First-principles data

* β-Si3N4(0001) with NH2 and NH coverages of 6.0 and 6.0 nm⁻², band of the bend of NH bonded to two Si (mixed with the antisymmetric Si-N stretch of NH bonded to two Si; the higher in wavenumber of 2 such; one mode per cell) at the reacting site before the step N-H* + N-HfCl3* → (N)2HfCl2* + HCl (earlier: HfCl4 binds at N-H and loses Cl as HCl), in-plane cell area of 1.5 nm²: rev-vdW-DF2 (remark: such values missed their lab check in r2SCAN+rVV10) harmonic normal-mode frequency 1141 cm^-1
* bare tetragonal W2N(001), of the β-Mo2N type, ordered monolayer of the thiol C18H38S (R-SH → RS* + ½ H2, R = octadecyl), surface density 3.64 molecules per nm², 2 in each cell: optB88-vdW on rev-vdW-DF2 geometries (remark: not checked against measurements; noisy by about 0.05 eV) WF of the uncoated surface 4.24 eV
* ordered Hf0.5Zr0.5O2 in #7, substitutional N impurity at the O site adjacent to a substitutional Sr impurity at the Hf site, polar orthorhombic phase, alternating Hf and Zr (001) planes, -1 charge state, 4-fold coordinated O site, C1 symmetry: HSE06 at r2SCAN's lattice N–O bond length at the defect 1.502 Å
* gaseous Hf(tBu)Cl3, name: (tert-butyl)trichlorohafnium: G0W0@ωB97X-D3(BJ)//ωB97X-D3(BJ) (remark: not checked against measurements) EB of occupied level 13 (numbered from the HOMO, degenerate levels grouped) 24.6 eV, EB of occupied level 14 (numbered from the HOMO, degenerate levels grouped) 25.1 eV, EB of occupied level 15 (numbered from the HOMO, degenerate levels grouped) 25.1 eV
* gaseous V(SH), name: (sulfanyl)vanadium: binary-encounter-Bethe (BEB) theory on G0W0 levels//ωB97X-D3(BJ) (remark: not checked against measurements) maximum total ionisation cross section by electron impact 9.93 Å², electron energy at the ionization cross section maximum 62 eV
* monoclinic ZrO2, substitutional Ga impurity at the Zr site adjacent to a substitutional Sc impurity at the Zr site, charge -1, spin 1/2, about C1 symmetry, nucleus: Zr with 7 O at 2.05 to 2.28 Å, 2.28 Å from the atom with the most spin: DFT-HSE06 (remark: this charge is never the stable one; the isotropic part lacks core polarization) anisotropic component (A∥ − A_iso)/2 of the ⁹¹Zr hyperfine tensor 0.60 MHz
* clean (110) surface of molybdenum, band of the skeletal bend at C bonded to three C and Ru (the 3rd highest in wavenumber of 3 such; 2 modes per cell) at the reacting site after the step Ru(dmbd)(CO)3 → Ru(dmbd)(CO)2* + CO* (dmbd = 2,3-dimethylbutadiene), in-plane cell area of 1.1 nm²: DFT-PBEsol (remark: such values missed their lab check in r2SCAN+rVV10; the product may have lower forms) intensity-weighted mean harmonic frequency 427 cm^-1
* bare Ir(111), ordered monolayer of the carboxylic acid C8H8O2 (R-COOH → RCOO* + ½ H2, R = benzyl): BEEF-vdW on rev-vdW-DF2 geometries (remark: this kind of calculation missed its lab check) grafting density giving the lowest per-molecule energy (of 3.93, 4.49 and 5.24) 3.93 molecules/nm²
* in-plane Ga diffusion at the Rh(111)/TiN(111) coincidence interface (Ti-terminated TiN), 16:13 coincidence cell, rotation angle 13.9°, TiN strained by -0.4% and -0.4%: RPBE (remark: the same calculation in r2SCAN missed its lab check; an idealized interface; metastable, as the host can rebuild around the defect) migration energy of the Ga–vacancy pair on Rh sites along [-101] 1.59 eV, migration energy of the Ga–vacancy pair on Rh sites along [1-21] 1.59 eV
* unsupported (-111) nanosheet comprising 6 cationic layers of m-HfO2 (P21/c), clean film with 2 Y on the Hf sublattice and 1 O vacancy per cell (A = 44 Å²), Y in the cation layer nearest the vacuum: r2SCAN+rVV10 (remark: not checked against measurements; the k-mesh can miss a band edge) ionization potential (IP) at the face nearest the dopants 5.71 eV, ionization energy at the surface far from the dopants 6.84 eV, electron affinity (EA) at the face closest to the dopants 1.71 eV, electron affinity (EA) at the face farther from the dopants 2.84 eV, calculated bandgap energy (counting any surface states) 4.00 eV
* single Si adatom on 4H-SiC(0001), with one H on each top Si atom: rev-vdW-DF2 (remark: not checked against measurements; the adatom is metastable, as it's lower once it enters or rearranges the surface; it has partly or wholly broken a bond of the surface) atomic adsorption energy with respect to the isolated atom (negative means binding) -1.959 eV
* a single Bi adatom at an A step (with a square microfacet) of Au(111): transition-state theory on RPBE with r2SCAN+rVV10's prefactor (remark: the same calculation in r2SCAN+rVV10 missed its lab check on barriers) ledge-diffusion hop rate per path along the step bottom at 25 °C 16000 s⁻¹, ledge-diffusion hop rate per path along the step bottom at 100 °C 690000 s⁻¹, ledge-diffusion hop rate per path along the step bottom at 250 °C 5e+07 s⁻¹, ledge-diffusion hop rate per path along the step bottom at 400 °C 5.4e+08 s⁻¹